Calculated properties

Hf2RhZn, (110)-oriented film, thickness: approx. 9 Å by DFT (PBEsol) => a-axis length 4.641 Å, cell parameter along the b axis 6.361 Å, ⟨dNN⟩ 2.724 Å, vertical distance between the top and bottom atoms 7.250 Å
ZrMn2Pd9 (P4/mmm, #123) by DFT (PBEsol) => a-axis length 3.904 Å, c lattice constant 11.63 Å
CdTe (C2, #5) by DFT (PBEsol) => a-axis length 15.65 Å, cell parameter along the b axis 9.039 Å, c lattice constant 10.28 Å
HP2-SiS2 (P21/c), Re substituting for Si (site 3 of 3), 1 in 12 by hybrid DFT (HSE06) => a-axis length 7.496 Å, cell parameter along the b axis 7.635 Å, c lattice constant 15.38 Å, average bond length at the dopant site (4 nearest neighbors) 2.238 Å, volume change per atom 2.949 %